Simulation summary

Within r²SCAN+rVV10//rev-vdW-DF2, the step in which adsorbed NH2 and adsorbed O react to give adsorbed NH and adsorbed OH on Ir(211) (remark: not checked against measurements) is found to have a reaction energy with each species adsorbed separately of 0.38 eV. the gas-phase dissociative electron attachment e⁻ + SiCl2(SMe) → SiCl2 + SMe⁻ was studied in PBE0-D3(BJ)//ωB97X-D3(BJ) (remark: not checked against measurements), where its thermochemical threshold at 0 K equals 0.38 eV. Within optB88-vdW//r²SCAN+rVV10, bis(ethylbenzene)molybdenum adsorbed on a full inhibitor layer of aniline (bound by aniline + OH* → C6H6N* + H2O; 4.5 per nm²), less one molecule per cell, on a-Al2O3 with an OH site density of 7.2 sites/nm² (1.11 nm² cell) (remark: not checked against measurements; one patch of a glass that a learned potential made; the slab has a lower form) is found to have a molecular ΔE_ads (negative for binding) of -1.17 eV. Within r2SCAN, an N dangling bond (backed by two Ga and one Al) near the interface of Al2O3 on Al0.25Ga0.75N(0001) (1.1 Å into the Al0.25Ga0.75N from interface 2, the N face, (000-1), of Al0.25Ga0.75N against Al2O3, total charge 0, reaction: N• + H2 → N-H + H) (remark: one path at one site in one model; the start was held apart, and is no minimum; not checked against measurements) is found to have an EIS − E(DB⁰) − E(H2, gas) of 0.79 eV. The etch step (*Si)2SnF2 + HF(g) → (*Si)SnF3 + *SiH (HF breaking the Sn-Si back bond; once the site has reacted with 1 F2; Sn in place of the reacting Si atom) on Si(100)-(2×1):F with one F per dimer atom (1.18 nm² cell) was studied in transition-state theory on rev-vdW-DF2//r²SCAN+rVV10 (remark: r2SCAN+rVV10 missed its lab check on barriers), where its log10 of the reaction rate per free site in s⁻¹ from the gas phase at 1 Torr and 25 °C equals -15.0, its log10 of the reaction rate per free site in s⁻¹ from the gas phase at 1 Torr and 250 °C equals -7.3, its log10 of the reaction rate per free site in s⁻¹ from the gas phase at 1 Torr and 600 °C equals -3.1, its log10 of the rate constant in s⁻¹ for reaction from the adsorbed state at 25 °C equals -11.1, its log10 of the rate constant in s⁻¹ for reaction from the adsorbed state at 250 °C equals -1.0 and its log10 of the rate constant in s⁻¹ for reaction from the adsorbed state at 600 °C equals 4.3. Within LAK on r²SCAN geometries, an In atom (bonded to 6 O; to 5 O without the defect; 3.50 Å from the defect) at an O vacancy holding two H (charge +2; as one H on metal and a hydroxyl; the missing O was bonded to 2 Ga and 1 Zn; nearest metals Ga at 1.8 Å, Zn at 1.9 Å, Ga at 2.4 Å, In at 2.8 Å and Zn at 3.6 Å) in amorphous InGaZnO4 (cooled at 270 K/ps) (remark: such values missed their lab check, which had only other elements; a learned potential made the glass; includes a lasting rearrangement of the glass) is found to have a ¹¹⁵In C_Q of -278 MHz. Within rev-vdW-DF2, lone vanadium atom on a free-standing one-layer 1H-TaS2 membrane with one vacant S column (two S atoms missing) (remark: the same calculation in r2SCAN+rVV10 missed its lab check) is found to have a binding strength at the deepest site, measured from the isolated atom (positive if bound) of 5.06 eV, an energy of the transition state for crossing the sheet, with the free atom as zero of -3.05 eV, an energy at the most stable site relative to bulk V of 0.50 eV, a transition-state energy for passing through the sheet, relative to bulk V of 2.52 eV, an energy relative to an adatom on the pristine sheet at its deepest site of 0.41 eV and an energy of the penetration transition state referenced to the adatom on the pristine sheet of 2.42 eV. Within PBEsol, randomly placed Si atoms on Ru sites in Ru [P63/mmc] (6.2 per 100 lattice sites) is found to have a mass per unit volume of 12.1 g cm⁻³ and a volumetric strain with respect to the ideal crystal with an equal number of sites (error bar of at least 0.5 percentage points) of -0.3 %. atomic O adsorbed on Si-terminated C49-TiSi2(021) (axes a < c < b) was studied in rev-vdW-DF2 (remark: this method missed its lab check), where its formation energy relative to H2O(g) and H2(g) equals -1.33 eV. A surface O atom (bonded to H and Si, and to V of the adsorbate; donating an H bond to O; 0.3 Å below the adsorbate-free surface's top heavy atom) beside intact adsorbed VOCl3 on α-cristobalite SiO2(101) with 4.9 single silanols per nm² (coverage 0.61 per nm²) was studied in PBEsol ΔSCF on r²SCAN+rVV10 geometries (remark: its lab check passed, but had no case like this), where its O 1s core-electron binding energy (CEBE) from the adsorbate-free substrate's vacuum level on a scale anchored to one measured line equals 538.85 eV and its XPS chemical shift of O 1s from the substrate component equals 0.91 eV. Within ωB97M-V//ωB97X-D3(BJ), the dissociation of gaseous Sn(SiH3)2⁻ into Sn(SiH3) and SiH3⁻ (remark: not checked against measurements) is found to have a D(0 K) of 2.67 eV. Within ωB97M-V/C-PCM//B3LYP-D4, the aqueous cleavage of the Si-H bond of Si(SiH3)2(OH)-H (a cluster model of silicon) by F⁻ (3 further explicit waters, etchant at 1 mol/L, associative path) (remark: this method missed its lab check) is found to have an overall free-energy barrier ΔG‡ (25 °C, largest climb from the reactants or any earlier minimum) of 74.8 kJ/mol and a log10(k_Eyring/s⁻¹) per bond at 25 °C with 1 mol/L etchant of -0.3. Within r2SCAN, off-center N on Si's site in TaSi2 [P6222] (remark: not checked against measurements) is found to have a relative formation energy of N (most stable site = 0) under extreme Ta-rich conditions, at which a native defect forms at no energy cost of 0.00 eV, a relative formation energy of N (most stable site = 0) under extreme Si-rich conditions, at which a native defect forms at no energy cost of 2.69 eV and a formation energy relative to the most stable N site, at the midpoint of the chemical potential range of 0.73 eV. Within PBE0-D3(BJ)//ωB97X-D3(BJ), the gas-phase dissociative electron attachment e⁻ + SnEt3Cl → SnEt2Cl + C2H5⁻ (remark: not checked against measurements) is found to have a thermochemical threshold at 0 K of 3.00 eV. Within r²SCAN+rVV10, an N atom (bonded to 2 C and Sn, and to Ru of the surface; one of 2 alike) of intact adsorbed Sn(NMe2)4 on clean (110) surface of RuAl (coverage 1.00 per nm²) (remark: partly dissociated, with a bond stretched by over 18%; at best metastable, as a reacted form is lower) is found to have a shortest N-C bond distance of 1.44 Å, a largest bonded N–C distance of 1.46 Å, an internuclear distance of the nitrogen-tin bond of 2.43 Å, an adsorbate–substrate bond distance d(N–Ru) of 2.14 Å and a z − z(top heavy atom of the adsorbate-free surface) of 2.3 Å. CoSi(100) slab with Co/Si termination and an OH adsorbate layer (1.17 nm² cell) was studied in r²SCAN+rVV10//rev-vdW-DF2 (remark: not checked against measurements; the surface itself rearranges; the energy of spin polarization is rev-vdW-DF2's; the slab's lower magnetic state isn't used), where its average formation energy per adsorbate at a coverage of 6.8 nm⁻², relative to gas-phase H2O and H2 equals -0.81 eV.